Simulation summary

| Crystal | System | Method | Remark | Energy change from the isolated neutral dangling bond and gaseous H₂O to the initial state [eV] | Saddle-point energy relative to the neutral dangling bond and H₂O at infinite separation [eV] |
|---|---|---|---|---|---|
| Ge dangling bond back-bonded to three Si atoms near the SiO₂/relaxed Si₀.₇₅Ge₀.₂₅(001) interface | 0.5 Å into the Si0.75Ge0.25 from interface 2, total charge 0, reaction: Ge• + H2O → Ge-OH + H | r2SCAN+rVV10 | one path at one site in one model; the released atom ends up bonded, not free; an end point may not be fully relaxed; not checked against measurements | -0.43 | 1.35 |